amorphous HfO₂ with 6.7 OH/nm², reaction C6H5FN* + H* → FC6H4NH2 at a full inhibitor layer of FC6H4NH2 (bound by FC6H4NH2 + OH* → C6H5NF* + H2O; 3.3 per nm²), slab cell with a surface area of 1.19 nm² | rev-vdW-DF2//r²SCAN+rVV10 (remark: r2SCAN+rVV10 missed its lab check on layers' densities and losses; one patch of a glass that a learned potential made) | ΔE‡ 1.02 eV | energy of reaction to the adsorbed products 0.57 eV | overall reaction energy to the desorbed, non-interacting products 1.41 eV | E_des of the gaseous product 0.85 eV
clean (100)-oriented TiN surface, bis(ethylcyclopentadienyl)ruthenium adsorbed on a full inhibitor layer of 1,2-ethanedithiol (bound by ethanedithiol → C2H5S2* + ½ H2; 3.4 per nm²), slab cell with a surface area of 1.78 nm² | transition-state theory on rev-vdW-DF2//r²SCAN+rVV10 (remark: not checked against measurements; the reference layer relaxed to a lower form; with estimated vibrations) | Arrhenius Ea for molecular desorption at 250 °C 0.68 eV | log10(k_des/s⁻¹) for molecular desorption at 150 °C 10.2 | log10(k_des/s⁻¹) for molecular desorption at 250 °C 11.7 | log10(k_des/s⁻¹) for molecular desorption at 350 °C 12.8
bare W(110), reaction Hf(MeCp)2Me2 → Hf(MeCp)Me2* + MeCp* (Hf(MeCp)2Me2 = dimethylbis(methylcyclopentadienyl)hafnium) at a full inhibitor layer of butanethiol (bound by BuSH → C4H9S* + ½ H2; 6.1 per nm²), less one molecule per cell,, 1.48 nm² cell, gas at 10 Pa | transition-state theory on optB88-vdW//r²SCAN+rVV10 (remark: not checked against measurements; from a constrained structure, not a true saddle; the final products' energy is unknown; the inhibitors move aside, over an unknown barrier; the reference layer relaxed to a lower form; with estimated vibrations) | log10 of net reaction events per site per second at 150 °C, disregarding competing reactions -71.3 | log10 of net reaction events per site per second at 250 °C, disregarding competing reactions -58.3 | log10 of net reaction events per site per second at 350 °C, disregarding competing reactions -49.4
clean cobalt (0001) surface, MoCl5 adsorbed on a full inhibitor layer of trimethoxy(propyl)silane (bound by Si(nPr)(OMe)3 → SiC6H15O3* + ½ H2; 1.4 per nm²), slab cell with a surface area of 1.47 nm² | r²SCAN+rVV10 | shortest Cl–Co distance between the molecule and the surface (Cl in the molecule, Co in the surface) 2.35 Å | shortest Mo–Co distance between the molecule and the surface (Mo in the molecule, Co in the surface) 2.37 Å | height of the precursor's Mo relative to the undisturbed layer's topmost non-H atom -2.6 Å | net molecular charge in the adsorbed state (Bader partitioning) -1.61 e
(2×1)-reconstructed Si(100) with each dimer capped by one OH and one H (OH groups all on the same side of the row), reaction O-H* + Hf(NMe2)4 → O-Hf(NMe2)3* + HNMe2 (Hf(NMe2)4 = tetrakis(dimethylamido)hafnium) at a full inhibitor layer of (dimethylamino)trimethylsilane (bound by SiMe3(NMe2) + H* → SiC3H9* + C2H7N; 3.4 per nm²), less one molecule per cell,, slab cell with a surface area of 1.18 nm² | rev-vdW-DF2//r²SCAN+rVV10 (remark: not checked against measurements) | reaction energy from the separated reactants to the adsorbed products -1.19 eV | reaction energy from the separated reactants to the separated products -1.31 eV
α-cristobalite SiO₂(101) surface with 4.9 OCH₃ groups per nm², MoCl5 adsorbed, slab cell with a surface area of 1.63 nm² | rev-vdW-DF2//r²SCAN+rVV10 (remark: not checked against measurements) | E_ads of the molecule (negative = bound) -0.61 eV
Ru(0001) surface covered by disordered RuO₂ with 3.8 OH/nm² (Ru native-oxide model), reaction MoF6 → MoF5* + F*, slab cell with a surface area of 1.57 nm² | r²SCAN+rVV10 (remark: not checked against measurements; a structure isn't fully relaxed; one patch of a glass that a learned potential made) | reaction energy from the separated reactants to the adsorbed products -1.07 eV
wurtzite CoO(0001) with 5.7 bridging OH per nm² (a model of cobalt's native oxide), carrying the product of O-H* + RuCpEt(CO)2 → O-RuEt(CO)2* + CpH, H2 adsorbed, slab cell with a surface area of 1.40 nm² | transition-state theory on r²SCAN+rVV10 (remark: not checked against measurements) | Arrhenius Ea for molecular desorption at 250 °C 0.03 eV | log10(ν_des / s⁻¹) for desorption of the intact molecule at 250 °C 13.1 | log10(k_des/s⁻¹) for molecular desorption at 150 °C 12.7 | log10(k_des/s⁻¹) for molecular desorption at 250 °C 12.8 | log10(k_des/s⁻¹) for molecular desorption at 350 °C 12.8 | log10(k_des/s⁻¹) for molecular desorption at 450 °C 12.9
bare Ru(0001), reaction CoCp2 → C10H9Co* + H* (by C-H scission; CoCp2 = bis(cyclopentadienyl)cobalt) at a full inhibitor layer of acetylacetone (enol) (bound by Hacac → C5H7O2* + ½ H2; 2.5 per nm²), less one molecule per cell,, 1.57 nm² cell | r²SCAN+rVV10 (remark: not checked against measurements) | ETS − E(separated reactants) -0.95 eV | surface reaction barrier starting from the adsorbed state 0.16 eV | transition-state energy difference between the inhibited and uninhibited surfaces (inhibited − uninhibited, each at its best site) 0.66 eV | reaction energy from the separated reactants to the adsorbed products -1.39 eV
amorphous Al₂O₃ bearing 7.2 fluorine atoms per square nanometer, bis(ethylbenzene)molybdenum adsorbed, 2.22 nm² surface unit cell, gas-phase pressure of 10 Pa | transition-state theory on optB88-vdW//r²SCAN+rVV10 (remark: not checked against measurements; a structure isn't fully relaxed; one patch of a glass that a learned potential made; the slab has a lower form) | log10 of the equilibrium fractional coverage by the intact molecule at 250 °C, ignoring reactions -1.7
hydroxylated monoclinic ZrO2(-111), with 4.5 bridging OH per nm², carrying the product of O-H* + Mo(NMe2)4 → O-Mo(NMe2)3* + HNMe2, reaction Mo(NMe2)3* + H2 → MoH(NMe2)2* + HNMe2 (with further changes of bonds), 1.33 nm² cell | HSE06-D3(BJ)//r²SCAN+rVV10 (remark: not checked against measurements; a structure isn't fully relaxed; the precursor's own reaction is doubtful) | reaction energy from the separated reactants to the adsorbed products -0.07 eV
clean rhodium (111) surface, HfCl4 adsorbed on a full inhibitor layer of aniline (bound by aniline → C6H6N* + ½ H2; 3.0 per nm²), slab cell with a surface area of 0.99 nm² | transition-state theory on rev-vdW-DF2//r²SCAN+rVV10 (remark: not checked against measurements; its electronic state is in doubt; r2SCAN+rVV10's magnetism here may be an artefact; with estimated vibrations) | Arrhenius Ea for molecular desorption at 250 °C 0.89 eV | log10(k_des/s⁻¹) for molecular desorption at 150 °C 6.8 | log10(k_des/s⁻¹) for molecular desorption at 250 °C 8.9 | log10(k_des/s⁻¹) for molecular desorption at 350 °C 10.2
clean copper (111) surface, reaction [C4H9S]* + AlHMe2 → Me* + [C4H9S]AlHMe (AlHMe2 = hydridodimethylaluminium) at a full inhibitor layer of butanethiol (bound by BuSH → C4H9S* + ½ H2; 6.1 per nm²), slab cell with a surface area of 1.48 nm² | r²SCAN+rVV10 (remark: not checked against measurements) | reaction energy from the separated reactants to the separated products 1.07 eV
amorphous Si₃N₄ with surface densities of 4.3 NH₂ and 4.3 NH per nm², bis(ethylcyclopentadienyl)ruthenium adsorbed on a full inhibitor layer of octylphosphonic acid (bound by OctPO3H2 + NH2* → PC8H18O3* + NH3; 4.3 per nm²), 1.16 nm² surface unit cell, gas-phase pressure of 10 Pa | transition-state theory on ωB97M-V//r²SCAN+rVV10 (remark: not checked against measurements; one patch of a glass that a learned potential made; the slab has a lower form; with estimated vibrations) | log10 of the equilibrium fractional coverage by the intact molecule at 250 °C, ignoring reactions -8.2
amorphous Si2N2O with 1.7 NH2, 3.4 OH and 3.4 NH per nm², reaction Ru(PhEt)(Et-chd) → Ru(PhEt)* + Et-chd (Ru(PhEt)(Et-chd) = (1-ethyl-1,4-cyclohexadiene)(ethylbenzene)ruthenium), 1.18 nm² cell, gas at 10 Pa | transition-state theory on optB88-vdW//r²SCAN+rVV10 (remark: r2SCAN+rVV10 missed its lab check on sticking probabilities; a lower path may exist; an upper limit; from a constrained structure, not a true saddle; its edge-sharing tetrahedra may be unusually reactive; one patch of a glass that a learned potential made; the slab has a lower form; with estimated vibrations) | log10 of the first-order rate constant for reaction of the adsorbed species, in s⁻¹, at 250 °C -11.7
4H-SiC(0001), with one H on each top Si atom, tricarbonyl(trimethylenemethane)ruthenium adsorbed, 0.98 nm² cell | transition-state theory on optB88-vdW//r²SCAN+rVV10 (remark: not checked against measurements; on the hexagonally stacked one of this polytype's two terraces) | log10(k_des/s⁻¹) for molecular desorption at 150 °C 12.6
clean c-TaN(100), distorted, reaction [C4H12NSi]* + Hf(NMe2)4 → NMe2* + [C4H12NSi]Hf(NMe2)3* (Hf(NMe2)4 = tetrakis(dimethylamido)hafnium) at a full inhibitor layer of bis(dimethylamino)dimethylsilane (bound by SiMe2(NMe2)2 → SiC4H12N* + C2H6N*; 1.3 per nm²), 1.54 nm² surface unit cell, gas-phase pressure of 10 Pa | transition-state theory on rev-vdW-DF2//r²SCAN+rVV10 (remark: not checked against measurements; from a constrained structure, not a true saddle; its electronic state is in doubt; the final products' energy is unknown; the ideal slab's distortion is peculiar to this cell; with estimated vibrations) | log10 of net reaction events per site per second at 150 °C, disregarding competing reactions -41.1 | log10 of net reaction events per site per second at 250 °C, disregarding competing reactions -34.9 | log10 of net reaction events per site per second at 350 °C, disregarding competing reactions -30.7
bare NiSi(010) slab cut from the Pnma cell with b as its shortest edge, reaction Ru(EtCp)2 → Ru(EtCp)* + EtCp* (Ru(EtCp)2 = bis(ethylcyclopentadienyl)ruthenium) at a full inhibitor layer of butanethiol (bound by BuSH → C4H9S* + H*; 4.4 per nm²), 1.13 nm² surface unit cell, gas-phase pressure of 10 Pa | transition-state theory on optB88-vdW//r²SCAN+rVV10 (remark: not checked against measurements; a structure isn't fully relaxed; a surface atom is drawn up, over an unknown barrier; from a constrained structure, not a true saddle; other bonds change too; the final products' energy is unknown; the inhibitors move aside, over an unknown barrier; the slab has a lower form; with estimated vibrations) | log10 of net reaction events per site per second at 150 °C, disregarding competing reactions -63.8 | log10 of net reaction events per site per second at 250 °C, disregarding competing reactions -51.9 | log10 of net reaction events per site per second at 350 °C, disregarding competing reactions -43.8
native Mo oxide modelled as amorphous MoO₃ at an OH density of 4.1 nm⁻², after the reaction O-H* + MoO₂Br₂ → O-MoO₂Br* + HBr, reaction MoO2Br* + H2 → (MoO2Br·H2)* (with its H-H bond parted), 1.46 nm² surface unit cell, gas-phase pressure of 10 Pa | transition-state theory on r²SCAN+rVV10 (remark: not checked against measurements; a structure isn't fully relaxed; one patch of a glass that a learned potential made; the path was followed in a higher electronic state; the precursor's own reaction is doubtful; with estimated vibrations) | log10 of the forward prefactor in s⁻¹ at 250 °C, with the adsorbed state as the initial state 9.5 | log10 of the first-order rate constant for reaction of the adsorbed species, in s⁻¹, at 250 °C -6.7
Ge(100)-(2×1), with one H on each dimer atom, reaction HfCl4 → HfCl3* + Cl*, 1.28 nm² cell | optB88-vdW//r²SCAN+rVV10 (remark: not checked against measurements) | reaction energy from the separated reactants to the adsorbed products 0.48 eV
amorphous TiO₂ with 4.1 OH/nm², reaction Mo(C6H6)2 → Mo(C6H6)* + C6H6, 1.46 nm² surface unit cell, gas-phase pressure of 10 Pa | transition-state theory on rev-vdW-DF2//r²SCAN+rVV10 (remark: not checked against measurements; its electronic state is in doubt; one patch of a glass that a learned potential made) | Arrhenius activation energy for product desorption into the gas phase at 250 °C 0.37 eV | log10 of the first-order rate constant for desorption of the gaseous product in s⁻¹ at 250 °C 12.7
bare Ir(111), reaction MoO2Cl2 → MoO2Cl* + Cl* at a full inhibitor layer of aniline (bound by aniline → aniline*; 1.3 per nm²), 1.59 nm² cell | rev-vdW-DF2//r²SCAN+rVV10 (remark: not checked against measurements) | ETS − E(separated reactants) -2.29 eV | transition-state energy difference between the inhibited and uninhibited surfaces (inhibited − uninhibited, each at its best site) -0.47 eV | reaction energy from the separated reactants to the adsorbed products -2.50 eV
hydroxyl-covered wurtzite ZnO(0001) (bridging OH coverage 5.6 nm⁻²), reaction [C6H5N]H* + Ru(EtCp)2 → [C6H5N]Ru(EtCp)* + EtCpH (Ru(EtCp)2 = bis(ethylcyclopentadienyl)ruthenium) at a full inhibitor layer of aniline (bound by aniline + OH* → C6H6N* + H2O; 4.9 per nm²), less one molecule per cell,, 1.44 nm² surface unit cell, gas-phase pressure of 10 Pa | transition-state theory on rev-vdW-DF2//r²SCAN+rVV10 (remark: not checked against measurements; from a constrained structure, not a true saddle; the final products' energy is unknown; the polar slab has an unscreened field; with estimated vibrations) | log10 of net reaction events per site per second at 150 °C, disregarding competing reactions -69.3 | log10 of net reaction events per site per second at 250 °C, disregarding competing reactions -56.2 | log10 of net reaction events per site per second at 350 °C, disregarding competing reactions -47.3
clean molybdenum (110) surface, reaction MoO2Cl2 → MoOCl2* + O* at a full inhibitor layer of pyridine (bound by pyridine → C5H4N* + ½ H2; 4.6 per nm²), slab cell with a surface area of 1.54 nm² | rev-vdW-DF2//r²SCAN+rVV10 (remark: not checked against measurements; other bonds change too; the inhibitors move aside, over an unknown barrier; the top may be a constrained point on the way into the layer; the top may be too high) | ETS − E(separated reactants) -0.39 eV | transition-state energy difference between the inhibited and uninhibited surfaces (inhibited − uninhibited, each at its best site) 4.25 eV